Calculated properties

At the DFT (r2SCAN) level, La3Fe2P2N3 in I4/mmm, No. 139 shows a net spin moment of 0.0 μB per atom. At the r2SCAN+rVV10 level, AgI2Br4 in P1, No. 1 shows a density of states at the Fermi level of 0.28 per eV per atom. At the r2SCAN+rVV10 shifted to the HSE06 gap level, C15H13Cl2NO2 in P-1, No. 2 shows a RI (long-wavelength limit) of 1.80, an ε∞ of 3.25, an index of refraction n for 589 nm light of 1.85, a long-wavelength Δn of 0.257, a birefringence (λ = 589 nm) of 0.295 and an Abbe no. of 21. At the r2SCAN+rVV10 level, Ag3Te2 in P-421m, No. 113 shows a density of states at the Fermi level of 0.74 per eV per atom. According to r2SCAN+U, Fe2AlO4 in P4122 has a theoretical direct band gap of 2.12 eV. According to r2SCAN+rVV10, K2P in R-3m, No. 166 has a me* of 0.32 m0. According to DFT (r2SCAN), Ca3Pd7B2 in R-3m, No. 166 has an average Bader volume of Ca of 13.8 Å³, an average Bader volume of Pd of 20.4 Å³ and an average Bader volume of B of 7.4 Å³. According to DFT (r2SCAN), Ni5GaP2 in Immm, No. 71 has a 3p-projected electron count per P site in the occupied bands of 3.7 and a DOS-weighted average of E − EF over occupied P 3p states of -5.33 eV.